Simulation summary

Zn2ScSn (space group P4/mmm)
functional: rSCAN
formation energy: -0.38 eV per atom

Cu3ZnAl2 (space group P4/mmm)
functional: MACE-MPA-0 (machine-learned potential)
formation energy: -0.15 eV per atom

IrNi4Zn5 (space group P4/mmm)
functional: HSE06
remark: doubtful: it includes the strain energy of another functional's geometry
formation energy: -0.25 eV per atom

RuAu5 (space group Cmmm)
functional: r²SCAN+rVV10
formation energy: 0.24 eV per atom

Ni2PtAl3 (space group Cmmm)
functional: r2SCAN
formation energy: -0.77 eV per atom

Ti4C2GeSn (space group P-6m2)
functional: PBEsol
formation energy: -0.87 eV per atom

SrAl2C2 (space group P-3m1)
functional: r2SCAN
formation energy: -0.27 eV per atom

Li2Mg2SbBi (space group P4mm)
functional: LDA
formation energy: -0.47 eV per atom

Li2YScI8 (space group C2/m)
functional: LAK
remark: doubtful: it includes the strain energy of another functional's geometry
formation energy: -1.61 eV per atom

BaSnN (space group P42/mmc)
functional: MS-B86bl
remark: doubtful: it includes the strain energy of another functional's geometry
formation energy: -0.13 eV per atom

Mg5NbO6 (space group C2/m)
functional: PBEsol
remark: doubtful: a missing or small moment may come from starting with too little spin, or none
formation energy: -2.33 eV per atom

SnCoGe (space group F-43m)
functional: HSE06
formation energy: 0.12 eV per atom

Zr4PdPt3Ge4 (space group P-43m)
functional: OFR2
formation energy: -1.01 eV per atom

Al3GaS4Se2 (space group Cm)
functional: SevenNet-0 (machine-learned potential)
formation energy: -0.92 eV per atom

SrHg3Ga (space group I4mm)
functional: MACE-MPA-0 (machine-learned potential)
formation energy: -0.32 eV per atom

ZrAgZnIn (space group P4mm)
functional: HSE06
formation energy: -0.22 eV per atom